Calculated properties

P1 Rh1 Ti1(101̄0) in P6̄2m, 5.4 Å thick film by GGA-PBEsol (remark: doubtful: the cell's symmetry or starting geometry may have kept it from a lower structure) → density of states within about 0.2 eV of the Fermi level 1.463 states/eV per atom
Ca3PtAl3Sn2, (10-10) film, about 12 Å thick (on the ordered crystal's own axes), with Sr for the outermost Ca by mBEEF → density of states within about 0.2 eV of the Fermi level 0.456 states/eV per atom
S3 Se1 Ta1 W1 in Pm by rVV10 → density of states within about 0.2 eV of the Fermi level 0.416 states/eV per atom, shear modulus (Hill average) 32.81 GPa, Young's modulus (Hill average) 82.11 GPa, Poisson's ratio (Hill average) 0.251
ruthenium monoboride in Immm by r²SCAN+SOC → density of states within about 0.2 eV of the Fermi level 0.295 states/eV per atom, mean Fermi velocity 6.453 10⁵ m/s
N1 Pt1 Sc1 Ti2(100) in I4/mcm, 11.4 Å thick film by HISS → density of states within about 0.2 eV of the Fermi level 0.206 states/eV per atom
Ag6 Al1 in C2/m by r²SCAN+D3(BJ)-ATM → density of states within about 0.2 eV of the Fermi level 0.267 states/eV per atom
In4 Sb1 Se3(100) in I4/mmm, 14.7 Å thick film by r²SCAN-L → density of states within about 0.2 eV of the Fermi level 0.369 states/eV per atom
C1 Hf1 N1 Ta1 in P3m1 by r²SCAN+D3(BJ) → density of states within about 0.2 eV of the Fermi level 0.183 states/eV per atom, mean Fermi velocity 4.971 10⁵ m/s
TaAs2 in I4/mmm, (001) surface, 8.5 Å film by MS1 → density of states within about 0.2 eV of the Fermi level 0.505 states/eV per atom
In2 Pd2 Zn1, (100) film, thickness ≈ 10 Å, indices referred to the ordered cell, Tl substituted for the outermost In by r2SCAN meta-GGA → density of states within about 0.2 eV of the Fermi level 0.402 states/eV per atom
Ti2VSi3 in Amm2 by BLYP → density of states within about 0.2 eV of the Fermi level 0.651 states/eV per atom
Ni2CuSn4 in R-3m, (0001) surface, 8.6 Å film by DFT-LDA → density of states within about 0.2 eV of the Fermi level 0.686 states/eV per atom
In2 N1 Ti2(112̄0) in R3̄m, 9.4 Å thick film by r2SCAN meta-GGA → density of states within about 0.2 eV of the Fermi level 0.520 states/eV per atom
Cu5 Rh1 in Cmmm by r²SCAN+SOC → density of states within about 0.2 eV of the Fermi level 0.460 states/eV per atom
Ag1 Cu9(100) in Cmmm, 3.6 Å thick film by r2SCAN meta-GGA (remark: doubtful: the k-mesh, or the interpolation on it, may be too coarse) → density of states within about 0.2 eV of the Fermi level 0.374 states/eV per atom
BaRuPF in P4/nmm by GGA-PBEsol → density of states within about 0.2 eV of the Fermi level 0.295 states/eV per atom